| Formula | Symmetry | System | Functional | Result |
|---|---|---|---|---|
| CaV4O6 | P21/m | element: O | r2SCAN+U, harmonic | r2SCAN+U frequency of the lowest zone-center optical mode (imaginary reported as negative) -87 1/cm; highest zone-centre mode frequency from r²SCAN+U, neglecting LO–TO splitting 574 1/cm; minimum phonon frequency over cell-doubling q-points calculated with r2SCAN+U (negative values indicate imaginary modes) -255 1/cm; imaginary soft-mode frequency from r2SCAN with a Hubbard U correction (most negative value, 0 if none) -255 1/cm; phonon ω_max (r2SCAN+U) 597 1/cm |
| LaCdAsO | P4/nmm | carriers: holes | full matrix elements in PBEsol, on HSE06's bands | hole mobility μh (full matrix elements) 75 cm²/Vs |